First-principles data

Compound & Space group & Case & lab value & Theory & Result \\
\hline
ordered W$_{0.75}$Mo$_{0.25}$S$_{1.25}$Te$_{0.75}$ & Pm & $\mathrm{Cl_{S}}$ center (site 4 of 5), 1 in 10 & - & r2SCAN+D3(BJ) & lattice constant a 5.702 Å; b-axis length 3.300 Å; c 13.12 Å; average distance from the dopant site to its 3 nearest neighbors 2.464 Å; volume change per atom -0.393 % \\
Ti3Ni & - & (001) film, about 8 Å thick & - & DFT-PBEsol & lattice constant a 6.358 Å; b-axis length 9.144 Å; average nearest-neighbor distance 2.444 Å; vertical distance between the top and bottom atoms 6.132 Å \\
gray antimony (Sb) & - & $\mathrm{Sc_{Sb}}$ center, 6.25% Sc & - & DFT (r2SCAN) & lattice constant a 4.321 Å; c 11.31 Å; average distance from the dopant site to its 6 nearest neighbors 3.040 Å; volume change per atom -3.527 % \\
TiHf$_2$CN$_2$ & P$\bar{3}$m1 & $\mathrm{Zr_{Hf}}$ center, 1 in 8 & - & DFT (r2SCAN) & lattice constant a 3.178 Å; c 7.708 Å; average distance from the dopant site to its 6 nearest neighbors 2.289 Å; volume change per atom 0.430 % \\
ordered Cd$_{0.5}$Hg$_{0.5}$S$_{0.5}$Se$_{0.5}$ & P3m1 & - & - & DFT (r2SCAN) & lattice constant a 4.266 Å; c 13.93 Å \\
Ga$_2$HgS$_2$Se$_2$ & C2 & - & - & DFT (r2SCAN) & lattice constant a 7.962 Å; b-axis length 10.53 Å; c 5.654 Å \\
ordered Sc$_2$In$_{0.5}$Al$_{0.5}$ & - & (11$\bar{2}$0)-cut slab, about 7 Å thick & - & DFT-PBEsol & lattice constant a 6.153 Å; b-axis length 8.523 Å; average nearest-neighbor distance 2.908 Å; vertical distance between the top and bottom atoms 5.158 Å \\
TlMgF$_3$ fluoroperovskite & - & - & - & DFT (r2SCAN) & lattice constant a 4.080 Å \\
HfSTe & P2/m & - & - & r2SCAN+D3(BJ) & lattice constant a 6.516 Å; b-axis length 3.762 Å; c 6.545 Å; density ρ 7.045 g/cc; average nearest-neighbor distance 2.647 Å; average nearest-neighbor distance around S (CN = 3) 2.545 Å \\
CsCl-type ZnY & - & - & a = 3.577 Å (CsCl type, 298 K) & DFT (r2SCAN) & lattice constant a 3.566 Å \\
InSb & P3m1 & $\mathrm{Au_{In}}$ center, 1 in 18 & - & DFT (r2SCAN) & lattice constant a 4.593 Å; c 7.619 Å; average distance from the dopant site to its 4 nearest neighbors 2.685 Å; volume change per atom -1.216 % \\
HgZn2S2Se & R3m & - & - & DFT (r2SCAN) & lattice constant a 3.954 Å; c 29.97 Å \\
ordered Sn$_{0.25}$Si$_{0.25}$Ge$_{0.5}$ & Amm2 & - & - & DFT (r2SCAN) & lattice constant a 4.113 Å; b-axis length 8.268 Å; c 11.71 Å \\
Hf2CoSi2 & C2/m & Bi substituting for Si (next to 3 Co, 5 Hf and 1 Si), 1 in 12 & - & DFT (r2SCAN) & lattice constant a 9.750 Å; b-axis length 3.912 Å; c 9.403 Å; average distance from the dopant site to its 9 nearest neighbors 2.775 Å; volume change per atom 3.064 % \\
wurtzite CdSe & P63mc & - & a = 4.298, c = 7.002 Å (wurtzite, 298 K, X-ray diffraction) & DFT (r2SCAN) & lattice constant a 4.347 Å; c 7.089 Å \\
Ca$_2$RaSb$_2$ & P$\bar{3}$m1 & $\mathrm{Sn_{Sb}}$ center, 1 in 12 & - & DFT (r2SCAN) & lattice constant a 5.243 Å; c 8.559 Å; average distance from the dopant site to its 4 nearest neighbors 3.211 Å; volume change per atom 0.351 % \\